Calculated properties

r2SCAN predicts that the (010) surface of TaNb2W2Mo (Amm2) (9.0 Å film) has a WF of 4.66 eV. HSE06 gives the (010) GeSi5 surface (#13) (10.9 Å layer with hydrogen surface passivation) (remark: doubtful: the cell's symmetry or starting geometry may have kept it from a lower structure) a surface energy γ relative to the bulk crystal and gas-phase H2 of 0.530 J/m^2. HSE06 gives the (10-10) surface of ZrRh3Zn2 (P-3m1) (11.3 Å film) a WF of 3.90 eV. Experimentally, undoped ZnTiO3 (R-3) has a band gap of 3.1 eV. HSE06 predicts that O-site As (As_{O}) in LiNbO3-type ZnTiO3 (on 1 of 24 sublattice sites) has a theoretical largest E_g near the Fermi energy of 1.545 eV, a theoretical E_LUMO − E_HOMO of 1.545 eV, a total magnetic moment per cell of 1 μB and a maximum local spin moment of 0.351 μB. PBEsol+D3(BJ) gives a neutral In antisite on the Sb site (In_{Sb}) in InAu2Sb (#187) (simulation box of 32 atoms) an average DOS within approximately ±0.4 eV of the Fermi level of 0.326 states/eV per atom. HSE06 gives the (10-10) ScCoGe surface (#189) (slab thickness = 11.0 Å) a theoretical electronic band gap of 0.00 eV. HSE06 gives the (010) Y3Zn2Al3 surface (#63) (slab thickness = 10.5 Å) (remark: doubtful: it includes the strain energy of another functional's geometry) a specific surface energy of 1.02 J/m^2. PBEsol gives Bi-site Cd (Cd_{Bi}) in BiInS3 (#62) (on 1 of 8 sublattice sites) a substitution energy of 1.18 eV.